DFT results

Fr₂NaInCl₆ in No. 225 was studied in HSEsol, where its computed bandgap energy equals 4.54 eV. Within HSE, LiSr2FeN2 in P42/mnm is found to have a computed bandgap energy of 1.33 eV. Within HSE, SrHgSb2O7 in Imma is found to have a computed bandgap energy of 2.60 eV. ScSn₂Bi₃ in No. 6 (ISPIN = 1) was studied in r²SCAN+rVV10, where its computed bandgap energy equals 0.00 eV. Within HSE, InVO₄ in No. 63 is found to have a computed bandgap energy of 4.70 eV. V4SiAs4 in P21/m was studied in r²SCAN+rVV10, where its computed bandgap energy equals 0.00 eV. Within r²SCAN, Cu₅Si₂ in No. 11 is found to have a computed bandgap energy of 0.00 eV. Within HSE, Li3CaCuTe3 in R3m is found to have a computed bandgap energy of 2.55 eV. AgMg₂F₆ in No. 136 was studied in HSE, where its computed bandgap energy equals 2.59 eV. Within r²SCAN+U, HfV₄O₆ in No. 5 is found to have a computed bandgap energy of 2.14 eV. Within r²SCAN, Ti₂VCN₂ in No. 71 is found to have a computed bandgap energy of 0.00 eV. PrBi₂O₄Cl in No. 123 was studied in HSE (remark: 4f levels left out), where its computed bandgap energy equals 2.19 eV.